Calculated properties

formula & symmetry & functional & Ni-projected mean phonon frequency [1/cm] & Ge-projected mean phonon frequency [1/cm] & Se-projected mean phonon frequency [1/cm] & S-projected mean phonon frequency [1/cm] \\
\hline
Ni3GeSe2S2 & C2 & r2SCAN meta-GGA & 160 & 181 & 161 & 275 \\